First-principles data

Within r2SCAN, C on Si's site near the interface of nitrided SiO2 on the polar faces of 4H-SiC (1.1 Å into the 4H-SiC from interface 2, the C face, (000-1), of 4H-SiC against nitrided SiO2, at a site bonded to 2 C + 2 N) (remark: one site in one model; includes a wider rearrangement of the stack; its rebonding leaves an atom further out short of a bond; not converged with the cell's size; the same calculation in HSE06 missed its lab check) is found to have a transition level above valence band of 4H-SiC (+2/+1) of 0.44 eV.
Within TASK, the H interstitial near the Al2O3/4H-SiC(0001) interface (0.2 Å into the amorphous Al2O3 from interface 2, the C face, (000-1), of 4H-SiC against Al2O3, bonded to 1 C at charge +1, bonded to 1 C at charge -1) (remark: one site in one model; one charge is only metastable; includes a wider rearrangement of the stack; not converged with the cell's size; the same calculation in HSE06 missed its lab check) is found to have a transition level above valence band of 4H-SiC (+1/-1) of -0.08 eV.